DFT results

- reaction WOF4(g) + 5/2 Si2H6(g) → WSi2(s) + 2 SiF2(g) + SiO(g) + 15/2 H2(g): rev-vdW-DF2 (remark: this method missed its lab check, putting depositions too far uphill) ZPE-uncorrected reaction energy (electronic energies only) -0.43 eV, Gibbs free energy of reaction at 200 °C and 1 bar partial pressure of each gas -4.70 eV, Gibbs free energy of reaction at 300 °C and 1 bar partial pressure of each gas -5.51 eV, Gibbs free energy of reaction at 400 °C and 1 bar partial pressure of each gas -6.31 eV
- reaction Ir(MeCp)(chd)(g) + 9/4 CH3OH(g) → Ir(s) + 6 C2H4(g) + 9/4 CO(g), chd: 1,3-cyclohexadiene: r2SCAN+rVV10//rev-vdW-DF2 (remark: this method missed its lab check, putting depositions too far uphill) ZPE-uncorrected reaction energy (electronic energies only) 4.53 eV, Gibbs free energy of reaction at 200 °C and 1 bar partial pressure of each gas 0.03 eV, Gibbs free energy of reaction at 300 °C and 1 bar partial pressure of each gas -0.80 eV, Gibbs free energy of reaction at 400 °C and 1 bar partial pressure of each gas -1.63 eV
- reaction Mo((CH3)3CN)2(N(CH3)2)2(g) → Mo(s) + 2 CH3C(CH2)CH3(g) + 2 CH3NCH2(g) + 2 H2(g) + N2(g): optB88-vdW//rev-vdW-DF2 (remark: this method missed its lab check, putting depositions too far uphill) ZPE-uncorrected reaction energy (electronic energies only) 4.06 eV, Gibbs free energy of reaction at 200 °C and 1 bar partial pressure of each gas -0.94 eV, Gibbs free energy of reaction at 300 °C and 1 bar partial pressure of each gas -1.83 eV, Gibbs free energy of reaction at 400 °C and 1 bar partial pressure of each gas -2.71 eV
- RhH(PF3)4(g) + 1/8 (CH3)3CNH2(g) = Rh(s) + 4 PF3(g) + 1/2 CH4(g) + 1/8 NH3(g): RPBE//rev-vdW-DF2 (remark: this method missed its lab check, putting depositions too far uphill) ZPE-uncorrected reaction energy (electronic energies only) 1.13 eV, Gibbs free energy of reaction at 200 °C and 1 bar partial pressure of each gas -1.66 eV, Gibbs free energy of reaction at 300 °C and 1 bar partial pressure of each gas -2.20 eV, Gibbs free energy of reaction at 400 °C and 1 bar partial pressure of each gas -2.72 eV